Calculated properties

Compound	Space group	Method	Median of the optical transition energies [eV]
BiAlSe	Pnma	PBEsol+D3	3.350